| compound | space group | system | theory | result |
|---|---|---|---|---|
| KCaAu10 | Pmmm | - | r2SCAN meta-GGA | plasma energy ħω_p (r2SCAN) 5.90 eV; 300 K resistivity of 8-nm-wide square nanowires calculated with the r²SCAN functional 16.2 μΩ-cm; phonon-limited resistivity at 77 K from the Ziman formula (r2SCAN) 3.12 μΩ-cm; electron transport lifetime τ$_{tr}$ at 300 K (Drude model, r2SCAN) 10.5 fs; temperature coefficient of the phonon-limited resistivity at 300 K in r2SCAN 0.338 % per K; resistivity anisotropy ρ$_{max}$/ρ$_{min}$ (r2SCAN) 2.59 |
| intermetallic Mg$_4$PtCu | I422 | spin-orbit: if heavy | the bands' velocities (r2SCAN, with PBEsol's spin-orbit correction) | plasma energy ħω_p (r2SCAN) 6.01 eV |